Simulation summary

With r2SCAN with half a core hole, we obtain for an O atom (neighbours Ga at 1.81 Å (which has 4 O), Zn at 1.93 Å (4 O), In at 2.04 Å (5 O)) in a-InGaZnO4 at a low density of 5.24 g/cm³ (undefected host, quenched structure no. 5, broadening width 1 eV, energies corrected to reproduce the experimental peak in ZnO) (remark: not checked against measurements; a learned potential made the glass) a σ_peak (O K-edge absorption, 1st of 3 peaks) of 0.89 Mb, an absolute height of the 2nd of 3 peaks in the oxygen K-edge absorption spectrum of 1.01 Mb and an absolute height of the 3rd of 3 oxygen K-edge absorption peaks of 0.93 Mb.